r2SCAN ΔSCF on r2SCAN+rVV10 geometries gives a Ga atom (in a molecule with no bond to the surface; bonded to 3 C) of intact adsorbed GaEt3 on Ru(0001), with a full layer of H in fcc hollows (coverage 0.99 per nm²) (remark: its lab check passed, but had no case like this; its calibration, in a metal, may not carry over; a charge-transfer final state, so the main line may lie higher) a binding energy of the Ga 2p3/2 photoemission line (zero at the Fermi level, calibrated using one measured line) of 1116.21 eV.